First-principles data

formula & case & theory & remark & log10 of the net rate per site in s⁻¹, ignoring competing reactions (150 °C) & log10 of the net rate per site in s⁻¹, ignoring competing reactions (250 °C) & log10 of the net rate per site in s⁻¹, ignoring competing reactions (350 °C) \\
\hline
amorphous SiO$_2$ film surface with an areal OH density of 4.1/nm² & reaction O-H* + Ru(EtCp)(NC4H4) → O-Ru(EtCp)* + pyrrole (Ru(EtCp)(NC4H4) = (ethylcyclopentadienyl)(pyrrolyl)ruthenium) at a full inhibitor layer of bis(dimethylamino)dimethylsilane (bound by SiMe2(NMe2)2 + H* → SiC4H12N* + C2H7N; 2.1 per nm²), less one molecule per cell,, A = 1.45 nm², P = 10 Pa & transition-state theory on rev-vdW-DF2//r2SCAN+rVV10 & not checked against measurements; no saddle was found; one patch of a glass that a learned potential made; the products lie above the transition state; the reference layer relaxed to a lower form; the slab has a lower form; with estimated vibrations & -9.5 & -7.0 & -5.3 \\